DFT results

Hf1 Ni1 Pd1 (space group Amm2)
functional: r2SCAN
closest Hf–Pd contact distance: 2.64 angstrom
closest Hf–Ni contact distance: 2.68 angstrom

Ba3 Ca3 Mo2 N8 (space group P212121)
functional: r2SCAN
formation energy relative to the convex hull: 15 meV atom⁻¹
cohesive energy per atom: 5.03 eV atom⁻¹
mass density: 4.76 g/cm3

Fe2 Ge1 La1 Si1 (space group I4mm)
functional: r2SCAN
electric field gradient V_zz at La: -2.71 ×10²¹ V/m²
η of the EFG at La: 0.00
size of the La NMR quadrupolar coupling C_Q: 13.5 MHz
highest La NQR frequency: 2.90 MHz
electric field gradient V_zz at Fe: -1.81 ×10²¹ V/m²
η of the EFG at Fe: 0.82

Mg3Ir3Cu2B (space group P-62m)
functional: r2SCAN
Ir 5d projected DOS at the Fermi level (states/eV per Ir atom): 0.46
Cu 3d projected DOS at the Fermi level (states/eV per Cu atom): 0.15
B 2p projected DOS at the Fermi level (states/eV per B atom): 0.28

Bi1 Ga3 (space group P4mm)
functional: r2SCAN
electric field gradient V_zz at Bi: 3.43 ×10²¹ V/m²
η of the EFG at Bi: 0.00
size of the Bi NMR quadrupolar coupling C_Q: 35.0 MHz
highest Bi NQR frequency: 5.83 MHz

Ca2CoSi2 (space group C2/m)
functional: r2SCAN
formation energy from the elements: -0.45 eV atom⁻¹

Cs1 H6 Ir1 Sr1 (space group P312)
functional: r2SCAN shifted to the HSE06 gap
ordinary refractive index at 589 nm: 1.83
refractive index at 589 nm for light polarized along c: 1.81

Na2BaSnS4 (space group I-42m)
functional: r2SCAN+rVV10
VBM-referenced center of mass of the occupied S 3p partial DOS: -1.30 eV

Cs2PuO2Cl4 (space group C2/m)
functional: r2SCAN+U
closest Pu–O contact distance: 1.74 angstrom
closest Pu–Cl contact distance: 2.68 angstrom
closest Cs–Cl contact distance: 3.56 angstrom

Ni3 Sc2 Ti1 (space group Immm)
functional: r2SCAN
average interband ε₂ between 800 and 2500 nm: 35

Sr2MgIr4Sb3 (space group P-4m2)
functional: r2SCAN
intraband plasma frequency: 3.32 eV
rms band velocity at the Fermi level: 3.52 ×10⁵ m/s
ρλ: 19.8 ×10⁻¹⁶ Ω m²
lowest plasma frequency ω_p: 2.97 eV
largest principal plasma frequency: 3.49 eV
figure of merit ρλ along the optimal transport axis: 17.2 ×10⁻¹⁶ Ω m²

Cl8 Cu2 Rb1 Zr1 (space group P-1)
functional: r2SCAN+rVV10
closest Cu–Cl contact distance: 2.21 angstrom
closest Zr–Cl contact distance: 2.42 angstrom
closest Rb–Cl contact distance: 3.25 angstrom

RbBiIF3 (space group C2/m)
functional: r2SCAN
Rb 4p PDOS per atom integrated over occupied states: 6.0
VBM-referenced center of mass of the occupied Rb 4p partial DOS: -9.17 eV
Bi 6s PDOS per atom integrated over occupied states: 1.8
VBM-referenced center of mass of the occupied Bi 6s partial DOS: -9.05 eV
Bi 6p PDOS per atom integrated over occupied states: 1.3
VBM-referenced center of mass of the occupied Bi 6p partial DOS: -4.54 eV

C1 Ce1 Cr2 Si2 (space group P4/mmm)
functional: r2SCAN
absorption cross section per particle volume (C_abs/V) for a small sphere immersed in water, 400 to 700 nm: 13 μm²/μm³
absorption cross section per particle volume (C_abs/V) for a small sphere immersed in water, 700 to 1350 nm: 5.3 μm²/μm³

In1 Pd4 (space group C2/m)
functional: r2SCAN
average interband ε₂ between 800 and 2500 nm: 45

Sc3Ag3Sb4 (space group I-43d)
functional: r2SCAN
cell volume per atom: 22.6 A^3/atom